Calculations on the (10-11) surface of Sr4In2Ga (R-3m) (14.3 Å film) with BEEF-vdW (remark: doubtful: it includes the strain energy of another functional's geometry) yield a surface energy of 0.60 J/m2.

With HSE06 hybrid DFT, we obtain for TiMnCoSn (F-43m) a calculated widest gap near the Fermi level of 0.988 eV and a calculated gap between filled and empty levels of 0.988 eV.

With HSE06+D3, we obtain for ordered In0.5Ga0.5Se (Imm2) a calculated smallest direct gap of 1.470 eV.

Calculations on a slab model of the (001) surface of MgRhZn (≈14-Å-thick layer with the outermost Mg substituted by Ag, indices in the ordered crystal's lattice basis) with HSE06 hybrid DFT yield a calculated band gap of 0.00 eV.

With DFT (PBEsol), we obtain for a neutral vacancy on the Se sublattice (V(Se)) (site 3 of 3) in CsAgPSe3 (P2_1/c) (supercell size: 24 atoms, reference: pure elements) a defect formation energy of 0.78 eV.

Calculations on Cl on the N site (Cl(N)) in wurtzite boron nitride (1 of 36 replaced) with HSE06 hybrid DFT yield a calculated widest gap near the Fermi level of 4.798 eV, a calculated gap between filled and empty levels of 0.269 eV, a net spin moment of the cell of 2 μB and a largest spin moment on one atom of 0.199 μB. Experiment gives undoped BN (hexagonal, P63/mmc) a band gap of 6.4 eV (approximate).

With r2SCAN+D3(BJ), we obtain for a neutral Se self-interstitial (Se(i)) in Zr2SnPtSe8 (P3m1) (supercell size: 36 atoms, reference: pure elements) a defect formation energy of 1.60 eV.

With GFN1-xTB (tight binding), we obtain for Nb2W2S5Se3 (Pm) a density of states within about 0.4 eV of the Fermi level of 0.760 states/eV per atom.

Calculations on the (11-20) facet of Ti2NAs (R3m) (7.8 Å thick film) with r2SCAN meta-GGA yield a mean distance to the nearest neighbour of 2.131 Å, a distance between the film's outermost nuclei of 7.387 Å and a shortest distance between two atoms of 1.937 Å.

With DFT-LDA, we obtain for a neutral Ag vacancy (site 1 of 2) in Ag4Al3 (R3) (28-atom cell) a density of states within about 0.4 eV of the Fermi level of 0.318 states/eV per atom.

Calculations on Ge on the Ga site (Ge(Ga)) (next to 3 As and 1 P) in Ga2AlPAs2 (C2) (1 of 12 replaced) with HSE06 hybrid DFT yield a calculated widest gap near the Fermi level of 1.377 eV and a calculated gap between filled and empty levels of 0.000 eV.

With DFT (PBEsol), we obtain for the (100) facet of SrAg2Zn2 (P4/nmm) (6.7 Å thick film) a surface energy of 0.82 J/m2.